Computed values

## Mo [R-3m]
PBEsol+DMFT results
theoretical band gap: 0.00 eV
experimental value: Mo (Im-3m): band gap 0 eV (a metal, no gap)

## orthorhombic Cd1 Mn1 Se2 [Pmm2]
optB88-vdW+U results
remark: not the ground state
magnetic moment: 1.25 μB/atom

## tetragonal As1 Ca4 Cl1 S1 Se1 [I-4m2], -1% uniaxial strain along [100]
HSE06 results
theoretical smallest direct gap: 2.248 eV

## hexagonal S1 Te1 V1 [P-6m2]
r2SCAN+D3(BJ)+SOC results
density of states within about 0.2 eV of the Fermi level: 0.364 states/eV per atom
largest spin moment on one atom: 1.266 μB
largest orbital moment on one atom, in size: 0.012 μB

## CaPd2P2 [P4/mmm]
LAK results
volume: 17.6 Å³/atom

## cubic Ag1 Ni4 Zr1 [F-43m], -1.2% biaxial strain in the (001) plane
PBEsol results
resistivity from phonons at 300 K (in the basal plane): 12.63 μΩ cm
resistivity from phonons at 300 K (along c): 13.25 μΩ cm
electron-phonon coupling constant λ: 0.138
electrons' mean free path at 300 K: 9.884 nm

## orthorhombic C1 O3 Sr1 [Ama2]
HSE06+BSE results
binding energy of the lowest direct exciton: 2.853 eV
energy of the lowest bright exciton: 5.340 eV
refractive index at 589 nm with excitons: 1.706
experimental value: C1 O3 Sr1 (aragonite type, Pnma): refractive index 1.62 (average over the principal directions)

## tetragonal Ag1 Au1 Pd1 Sn1 [I-4m2]
PBEsol results
formation energy: -0.23 eV/atom

## tetragonal Ni2 Pt1 Ru1 Si2 [P4mm]
optB88-vdW results
density of states within about 0.2 eV of the Fermi level: 0.682 states/eV per atom

## rhombohedral Br6 Mn1 Sn1 [R-3]
PBEsol results
formation energy: -0.77 eV/atom

## Ge3C [C2/m]
PET-OMAD-S (machine-learned potential) results
shear modulus (Hill average): 59.99 GPa
Young's modulus (Hill average): 150.4 GPa
Poisson's ratio (Hill average): 0.253
Vickers hardness (empirical estimate): 9.058 GPa
longitudinal speed of sound in a polycrystal: 5.650 km/s
transverse speed of sound in a polycrystal: 3.248 km/s

## hexagonal Cd1 Si1 Y1 [P-62m]
PBEsol results
formation energy: -0.52 eV/atom

## orthorhombic Cr1 Ir5 [Cmmm]
r2SCAN results
remark: doubtful: two programs disagree under PBEsol
magnetic moment: 0.19 μB/atom

## triclinic Hg4 S1 Se7 Zn4 [P1]
HSE06 results
formation energy: -0.59 eV/atom

## Al2PAs [P-4m2]
GFN1-xTB (tight binding) results
volume: 21.5 Å³/atom

## tetragonal Ag2 V3 [I4/mmm]
PBEsol results
bulk modulus: 154 GPa

## monoclinic Al1 Cu2 Ga1 Se2 Te2 [C2]
SCAN+rVV10 results
volume: 24.1 Å³/atom

## orthorhombic C1 Hf2 N1 [Pmmn]
LDA results
density of states within about 0.2 eV of the Fermi level: 0.188 states/eV per atom

## cubic Cd3 Mg1 [Pm-3m]
MN12-SX results
density of states within about 0.2 eV of the Fermi level: 0.337 states/eV per atom
mean Fermi velocity: 13.53 10⁵ m/s

## tetragonal Ag2 Cu1 P1 S4 [I-4]
PBEsol results
elastic constant C13: 65.87 GPa
elastic constant C33: 85.36 GPa
elastic constant C44: 14.33 GPa
Poisson's ratio (Hill average): 0.402
longitudinal speed of sound in a polycrystal: 4.534 km/s

## orthorhombic In5 P4 Sb1 [Imm2]
LMBJ results
theoretical band gap: 0.63 eV

## cubic Br3 Cl1 Rb4 [Pm-3m], +1.2% uniaxial strain along [110]
PET-MAD-S 1.6+D3(BJ) (machine-learned potential) results
volume: 39.5 Å³/atom

## rhombohedral Ge2 Pb3 Se1 Te4 [R3m]
PBEsol results
electron effective mass: 0.11 m_e

## rhombohedral As1 Ga4 Sb3 [R3m]
r2SCAN results
lowest optical phonon at the zone centre (negative if imaginary): 40.40 cm⁻¹

## rhombohedral Al1 In1 P1 Sb1 [R3m], -1.2% uniaxial strain along [1-100]
PBEsol results
remark: doubtful: differences from other cells or methods may come from unequal k-meshes, smearings or other settings; without LO-TO splitting
highest zone-center phonon: 420 cm-1

## D019 Fe3Ga [P6_3/mmc], +1.6% biaxial strain in the (10-10) plane
r2SCAN results
remark: without LO-TO splitting
highest zone-center phonon: 298 cm-1

## cubic Ca1 Mg3 Si2 [Pn-3m]
PET-OMAD-S (machine-learned potential) results
volume: 23.4 Å³/atom

## tetragonal C4 Nb1 Ta5 [P4/m]
PBEsol results
density of states within about 0.4 eV of the Fermi level: 0.412 states/eV per atom
shear modulus (Hill average): 157.5 GPa
Young's modulus (Hill average): 402.0 GPa
highest zone-centre vibration of the computed cell: 564.6 cm⁻¹
energy of mixing from Nb3C2 and Ta3C2 in the P4/mbm structure: -0.807 meV/atom
Poisson's ratio (Hill average): 0.276

## Sc3Ru2Pt [P4/mmm]
SevenNet-0 (machine-learned potential) results
formation energy: -0.89 eV/atom

## orthorhombic Mg3 S1 Se2 [Immm]
PBEsol results
formation energy: -1.33 eV/atom

## tetragonal Cu2 Mg1 O2 Se2 Sr2 [I4/mmm]
PBEsol results
elastic constant C13: 45.79 GPa
elastic constant C33: 104.1 GPa
elastic constant C44: 28.78 GPa
Poisson's ratio (Hill average): 0.277
longitudinal speed of sound in a polycrystal: 4.830 km/s
transverse speed of sound in a polycrystal: 2.681 km/s

## orthorhombic As2 In4 P1 Sb1 [Pmm2]
GFN1-xTB (tight binding) results
remark: without LO-TO splitting
highest zone-center phonon: 326 cm-1